Computed values

Calculations on the aqueous equilibrium [CoF3(H2O)2]⁻ + F⁻ ⇌ [CoF4]²⁻ + 2 H2O with r2SCAN-D4/SMD//B3LYP-D4 with no outer waters (remark: the same calculation in ωB97M-V/SMD missed its lab check; the method's mean absolute error on like measurements is 8.8 log units) yield a base-10 logarithm of the binding constant K at 25 °C of 10.5.

Calculations on the ligand substitution [Zn(H$_{2}$O)$_{6}$]²⁺ + CH$_{3}$O$_{3}$S⁻ ⇄ [Zn(CH$_{3}$O$_{3}$S)(H$_{2}$O)$_{5}$]⁺ + H$_{2}$O in aqueous medium (ligand, in any protonation state: methanesulfonate) with ωB97M-V/C-PCM//B3LYP-D4 with no outer waters (remark: the same calculation in ωB97M-V/SMD missed its lab check) yield a base-10 logarithm of the binding constant K at 25 °C of 4.9.

With DLPNO-CCSD(T)/CBS//B3LYP-D4 plus ωB97M-V/SMD solvation with no outer waters, we obtain for the reaction [Pb(HO$_{2}$)(H$_{2}$O)$_{4}$]⁺ + HO$_{2}$⁻ ⇌ [Pb(HO$_{2}$)(H$_{2}$O$_{2}$)(OH)] + 3 H$_{2}$O in aqueous solution (ligand, in any protonation state: peroxide) (remark: the same calculation in ωB97M-V/SMD missed its lab check; the method's mean absolute error on like measurements is 9.5 log units) a base-10 logarithm of the binding constant K at 25 °C of 13.9.

With ωB97M-V/SMD//B3LYP-D4 with 12 explicit outer waters, we obtain for the aqueous equilibrium [Ru(HO2)2(H2O)4]⁺ + HO2⁻ ⇌ [Ru(HO2)3(H2O)3] + H2O (ligand, in any protonation state: peroxide) (remark: this method missed its lab check; the method's mean absolute error on like measurements is 1.8 log units) a base-10 logarithm of the binding constant K at 25 °C of 6.2 and a standard Gibbs free energy of reaction at 25 °C of -35.3 kJ mol⁻¹.

Calculations on the aqueous equilibrium [Cr(H2O)6]³⁺ + HO2⁻ ⇌ [Cr(HO2)(H2O)5]²⁺ + H2O (ligand, in any protonation state: peroxide) with ωB97M-V/SMD//B3LYP-D4 with no outer waters (remark: this method missed its lab check; the method's mean absolute error on like measurements is 8.1 log units) yield a base-10 logarithm of the binding constant K at 25 °C of 22.7 and a standard Gibbs free energy of reaction at 25 °C of -129.5 kJ mol⁻¹.

With LC-ωPBE-D3(BJ)/SMD//B3LYP-D4 with no outer waters, we obtain for the aqueous complexation reaction [Co(H$_{2}$O)$_{6}$]³⁺ + C$_{3}$H$_{3}$N$_{2}$⁻ = [Co(C$_{3}$H$_{4}$N$_{2}$)(OH)(H$_{2}$O)$_{4}$]²⁺ + H$_{2}$O (ligand, in any protonation state: pyrazole) (remark: the same calculation in ωB97M-V/SMD missed its lab check; the method's mean absolute error on like measurements is 8.8 log units) a base-10 logarithm of the binding constant K at 25 °C of 36.1.

With PBE0-D3(BJ)/SMD//B3LYP-D4 with no outer waters, we obtain for the aqueous ligand substitution [TiF$_{4}$(H$_{2}$O)$_{2}$] + F⁻ → [TiF$_{5}$(H$_{2}$O)]⁻ + H$_{2}$O (remark: the same calculation in ωB97M-V/SMD missed its lab check; the method's mean absolute error on like measurements is 8.8 log units) a base-10 logarithm of the binding constant K at 25 °C of 19.1.

With ωB97M-V/C-PCM//B3LYP-D4 with no outer waters, we obtain for the aqueous equilibrium [GaCl5]²⁻ + Cl⁻ ⇌ [GaCl6]³⁻ (remark: the same calculation in ωB97M-V/SMD missed its lab check) a base-10 logarithm of the binding constant K at 25 °C of -6.1.

With ωB97M-V/SMD//B3LYP-D4 with no outer waters, we obtain for the complex formation equilibrium [Y(H$_{2}$O)$_{8}$]³⁺ + C$_{3}$H$_{2}$O$_{4}$²⁻ ⇄ [Y(C$_{3}$H$_{2}$O$_{4}$)(H$_{2}$O)$_{5}$]⁺ + 3 H$_{2}$O in aqueous medium (ligand, in any protonation state: malonate) (remark: this method missed its lab check; the method's mean absolute error on like measurements is 8.1 log units) a base-10 logarithm of the binding constant K at 25 °C of 14.6 and a standard Gibbs free energy of reaction at 25 °C of -83.4 kJ mol⁻¹.

Calculations on the ligand substitution [Ba(H$_{2}$O)$_{9}$]²⁺ + C$_{2}$H$_{4}$NO$_{2}$⁻ ⇄ [Ba(C$_{2}$H$_{4}$NO$_{2}$)(H$_{2}$O)$_{8}$]⁺ + H$_{2}$O in aqueous medium (ligand, in any protonation state: glycinate) with ωB97M-V/SMD//B3LYP-D4 with 12 explicit outer waters (remark: this method missed its lab check; the method's mean absolute error on like measurements is 1.8 log units) yield a base-10 logarithm of the binding constant K at 25 °C of -1.5 and a standard Gibbs free energy of reaction at 25 °C of 8.5 kJ mol⁻¹.

Calculations on the aqueous equilibrium [Bi(H2O)8]³⁺ + SO4²⁻ ⇌ [Bi(SO4)(H2O)6]⁺ + 2 H2O (ligand, in any protonation state: sulfate) with PBE0-D3(BJ)/SMD//B3LYP-D4 with no outer waters (remark: the same calculation in ωB97M-V/SMD missed its lab check; the method's mean absolute error on like measurements is 8.8 log units) yield a base-10 logarithm of the binding constant K at 25 °C of 15.5.

Calculations on the aqueous equilibrium [Ag(H2O)5]⁺ + C3H3N2⁻ ⇌ [Ag(C3H4N2)(OH)] + 4 H2O (ligand, in any protonation state: pyrazole) with ωB97M-V/SMD//B3LYP-D4 with no outer waters (remark: this method missed its lab check; the method's mean absolute error on like measurements is 8.1 log units; a structure keeps a stray imaginary mode) yield a base-10 logarithm of the binding constant K at 25 °C of 14.0 and a standard Gibbs free energy of reaction at 25 °C of -80.0 kJ mol⁻¹.

With ωB97M-V/SMD//B3LYP-D4 with 12 explicit outer waters, we obtain for the complex formation equilibrium [La(H$_{2}$O)$_{9}$]³⁺ + C$_{6}$H$_{4}$O$_{2}$²⁻ ⇄ [La(C$_{6}$H$_{4}$O$_{2}$)(H$_{2}$O)$_{6}$]⁺ + 3 H$_{2}$O in aqueous medium (ligand, in any protonation state: catecholate) (remark: this method missed its lab check; the method's mean absolute error on like measurements is 1.8 log units) a base-10 logarithm of the binding constant K at 25 °C of 11.8 and a standard Gibbs free energy of reaction at 25 °C of -67.2 kJ mol⁻¹.

With PBE0-D3(BJ)/SMD//B3LYP-D4 with 12 explicit outer waters, we obtain for the aqueous equilibrium [Ir(NH3)4(H2O)2]³⁺ + NH3 ⇌ [Ir(NH3)5(H2O)]³⁺ + H2O (remark: the same calculation in ωB97M-V/SMD missed its lab check; the method's mean absolute error on like measurements is 2.2 log units) a base-10 logarithm of the binding constant K at 25 °C of 10.9.

With ωB97M-V/SMD//B3LYP-D4 with no outer waters, we obtain for [Ni(C$_{3}$H$_{4}$N$_{2}$)(H$_{2}$O)$_{5}$]²⁺ + C$_{3}$H$_{4}$N$_{2}$ ⇌ [Ni(C$_{3}$H$_{4}$N$_{2}$)$_{2}$(H$_{2}$O)$_{4}$]²⁺ + H$_{2}$O in water (ligand, in any protonation state: pyrazole) (remark: this method missed its lab check; the method's mean absolute error on like measurements is 8.1 log units) a base-10 logarithm of the binding constant K at 25 °C of 2.4 and a standard Gibbs free energy of reaction at 25 °C of -13.5 kJ mol⁻¹.

Calculations on [Sr(H$_{2}$O)$_{9}$]²⁺ + NH$_{3}$ ⇌ [Sr(NH$_{3}$)(H$_{2}$O)$_{8}$]²⁺ + H$_{2}$O in water with LC-ωPBE-D3(BJ)/SMD//B3LYP-D4 with no outer waters (remark: the same calculation in ωB97M-V/SMD missed its lab check; the method's mean absolute error on like measurements is 8.8 log units) yield a base-10 logarithm of the binding constant K at 25 °C of -0.6.

With ωB97M-V/SMD//B3LYP-D4 with no outer waters, we obtain for the reaction [Zn(NH$_{3}$)$_{3}$(H$_{2}$O)$_{3}$]²⁺ + NH$_{3}$ ⇌ [Zn(NH$_{3}$)$_{4}$]²⁺ + 3 H$_{2}$O in aqueous solution (remark: this method missed its lab check; the method's mean absolute error on like measurements is 8.1 log units) a base-10 logarithm of the binding constant K at 25 °C of 8.2 and a standard Gibbs free energy of reaction at 25 °C of -47.0 kJ mol⁻¹.

Calculations on aqueous-phase ligand substitution ([Cu(H$_{2}$O)$_{4}$]⁺ + C$_{3}$H$_{4}$N$_{2}$ → [Cu(C$_{3}$H$_{4}$N$_{2}$)(H$_{2}$O)$_{2}$]⁺ + 2 H$_{2}$O) (ligand, in any protonation state: imidazole) with LC-ωPBE-D3(BJ)/SMD//B3LYP-D4 with no outer waters (remark: the same calculation in ωB97M-V/SMD missed its lab check; the method's mean absolute error on like measurements is 8.8 log units) yield a base-10 logarithm of the binding constant K at 25 °C of 9.2.

Calculations on [Zn(C$_{2}$H$_{3}$O$_{2}$)(H$_{2}$O)$_{5}$]⁺(aq) + C$_{2}$H$_{3}$O$_{2}$⁻(aq) ⇌ [Zn(C$_{2}$H$_{3}$O$_{2}$)$_{2}$(H$_{2}$O)$_{4}$](aq) + H$_{2}$O (ligand, in any protonation state: acetate) with ωB97M-V/SMD//B3LYP-D4 with no outer waters (remark: this method missed its lab check; the method's mean absolute error on like measurements is 8.1 log units) yield a base-10 logarithm of the binding constant K at 25 °C of 5.1 and a standard Gibbs free energy of reaction at 25 °C of -29.0 kJ mol⁻¹.

With ωB97M-V/SMD//B3LYP-D4 with 12 explicit outer waters, we obtain for the reaction [Cu(H$_{2}$O)$_{4}$]⁺ + C$_{2}$H$_{4}$NO$_{2}$⁻ ⇌ [Cu(C$_{2}$H$_{4}$NO$_{2}$)(H$_{2}$O)] + 3 H$_{2}$O in aqueous solution (ligand, in any protonation state: glycinate) (remark: this method missed its lab check; the method's mean absolute error on like measurements is 1.8 log units) a base-10 logarithm of the binding constant K at 25 °C of 5.6 and a standard Gibbs free energy of reaction at 25 °C of -31.9 kJ mol⁻¹.

Calculations on [Mn(NH$_{3}$)$_{4}$(H$_{2}$O)$_{2}$]²⁺ + NH$_{3}$ ⇌ [Mn(NH$_{3}$)$_{5}$(H$_{2}$O)]²⁺ + H$_{2}$O in water with ωB97M-V/SMD//B3LYP-D4 with no outer waters (remark: this method missed its lab check; the method's mean absolute error on like measurements is 8.1 log units) yield a base-10 logarithm of the binding constant K at 25 °C of 2.4 and a standard Gibbs free energy of reaction at 25 °C of -13.4 kJ mol⁻¹.

Calculations on [Ru(H$_{2}$O)$_{6}$]³⁺(aq) + CO$_{3}$²⁻(aq) ⇌ [Ru(HCO$_{3}$)(OH)(H$_{2}$O)$_{4}$]⁺(aq) + H$_{2}$O (ligand, in any protonation state: carbonate) with ωB97M-V/C-PCM//B3LYP-D4 with no outer waters (remark: the same calculation in ωB97M-V/SMD missed its lab check) yield a base-10 logarithm of the binding constant K at 25 °C of 56.5.

With ωB97M-V/SMD//B3LYP-D4 with 12 explicit outer waters, we obtain for [Fe(H$_{2}$O)$_{6}$]³⁺(aq) + SO$_{3}$²⁻(aq) ⇌ [Fe(SO$_{3}$)(H$_{2}$O)$_{5}$]⁺(aq) + H$_{2}$O (ligand, in any protonation state: sulfite) (remark: this method missed its lab check; the method's mean absolute error on like measurements is 1.8 log units) a base-10 logarithm of the binding constant K at 25 °C of 10.5 and a standard Gibbs free energy of reaction at 25 °C of -59.7 kJ mol⁻¹.

With PBE0-D3(BJ)/SMD//B3LYP-D4 with no outer waters, we obtain for the aqueous equilibrium [Ru(H2O)6]²⁺ + C3H2O4²⁻ ⇌ [Ru(C3H2O4)(H2O)4] + 2 H2O (ligand, in any protonation state: malonate) (remark: the same calculation in ωB97M-V/SMD missed its lab check; the method's mean absolute error on like measurements is 8.8 log units) a base-10 logarithm of the binding constant K at 25 °C of 16.4.

Calculations on the reaction [PtCl5(H2O)]⁻ + Cl⁻ ⇌ [PtCl6]²⁻ + H2O in aqueous solution with ωB97M-V/SMD//B3LYP-D4 with 12 explicit outer waters (remark: this method missed its lab check; the method's mean absolute error on like measurements is 1.8 log units) yield a base-10 logarithm of the binding constant K at 25 °C of 0.4 and a standard Gibbs free energy of reaction at 25 °C of -2.1 kJ mol⁻¹.

Calculations on the aqueous equilibrium [Ag(H2O)5]⁺ + C6H5N3 ⇌ [Ag(C6H5N3)(H2O)3]⁺ + 2 H2O (ligand, in any protonation state: benzotriazole) with ωB97M-V/C-PCM//B3LYP-D4 with no outer waters (remark: the same calculation in ωB97M-V/SMD missed its lab check; a structure keeps a stray imaginary mode) yield a base-10 logarithm of the binding constant K at 25 °C of -2.1.

With DLPNO-CCSD(T)/CBS//B3LYP-D4 plus ωB97M-V/SMD solvation with no outer waters, we obtain for the aqueous ligand substitution [CdCl$_{2}$(H$_{2}$O)$_{4}$] + Cl⁻ → [CdCl$_{3}$(H$_{2}$O)$_{3}$]⁻ + H$_{2}$O (remark: the same calculation in ωB97M-V/SMD missed its lab check; the method's mean absolute error on like measurements is 9.5 log units) a base-10 logarithm of the binding constant K at 25 °C of 6.5.

With r2SCAN-D4/SMD//B3LYP-D4 with 12 explicit outer waters, we obtain for the aqueous equilibrium [Al(C2O4)2(H2O)2]⁻ + C2O4²⁻ ⇌ [Al(C2O4)3]³⁻ + 2 H2O (ligand, in any protonation state: oxalate) (remark: the same calculation in ωB97M-V/SMD missed its lab check; the method's mean absolute error on like measurements is 1.9 log units) a base-10 logarithm of the binding constant K at 25 °C of 1.5.

Calculations on [Ni(NH$_{3}$)$_{2}$(H$_{2}$O)$_{4}$]²⁺ + NH$_{3}$ ⇌ [Ni(NH$_{3}$)$_{3}$(H$_{2}$O)$_{3}$]²⁺ + H$_{2}$O in water with r2SCAN-D4/SMD//B3LYP-D4 with 12 explicit outer waters (remark: the same calculation in ωB97M-V/SMD missed its lab check; the method's mean absolute error on like measurements is 1.9 log units) yield a base-10 logarithm of the binding constant K at 25 °C of 3.5.

Calculations on the aqueous equilibrium [Fe(NH3)5(H2O)]³⁺ + NH3 ⇌ [Fe(NH3)6]³⁺ + H2O with r2SCAN-D4/SMD//B3LYP-D4 with 12 explicit outer waters (remark: the same calculation in ωB97M-V/SMD missed its lab check; the method's mean absolute error on like measurements is 1.9 log units) yield a base-10 logarithm of the binding constant K at 25 °C of 2.2.

Calculations on [Ga(H$_{2}$O)$_{6}$]³⁺(aq) + C$_{2}$H$_{4}$N$_{4}$(aq) ⇌ [Ga(C$_{2}$H$_{4}$N$_{4}$)(H$_{2}$O)$_{5}$]³⁺(aq) + H$_{2}$O (ligand, in any protonation state: 3-amino-1,2,4-triazole) with PBE0-D3(BJ)/SMD//B3LYP-D4 with no outer waters (remark: the same calculation in ωB97M-V/SMD missed its lab check; the method's mean absolute error on like measurements is 8.8 log units) yield a base-10 logarithm of the binding constant K at 25 °C of 4.3.

Calculations on [Fe(H$_{2}$O)$_{6}$]³⁺(aq) + C$_{2}$H$_{6}$O$_{7}$P$_{2}$²⁻(aq) ⇌ [Fe(C$_{2}$H$_{6}$O$_{7}$P$_{2}$)(H$_{2}$O)$_{5}$]⁺(aq) + H$_{2}$O (ligand, in any protonation state: 1-hydroxyethane-1,1-diphosphonate) with PBE0-D3(BJ)/SMD//B3LYP-D4 with 12 explicit outer waters (remark: the same calculation in ωB97M-V/SMD missed its lab check; the method's mean absolute error on like measurements is 2.2 log units) yield a base-10 logarithm of the binding constant K at 25 °C of 9.5.